Simulation summary

HSE06 on r2SCAN geometries predicts that a Zn atom (bonded to 4 O; 2.85 Å from the defect) at an O vacancy (charge 0; the missing O was bonded to 1 In, 1 Ga and 1 Zn; nearest metals In at 1.5 Å, Zn at 1.7 Å, Ga at 2.7 Å, Zn at 2.9 Å and Zn at 3.5 Å) in low-density amorphous InGaZnO4 (4.75 g/cm³) (remark: such values missed their lab check; a learned potential made the glass; includes a lasting rearrangement of the glass) has a quadrupole coupling C_Q of ⁶⁷Zn of 22.9 MHz.